Task: estimate the rVV10 result for LaLu2F3At6 (Cm, no. 8).
Answer: volume 30.6 Å³/atom

Q: What does DFT-PBEsol give for In3GaAlP5 (Cm, no. 8)?
A: The volume is 23.2 Å³/atom.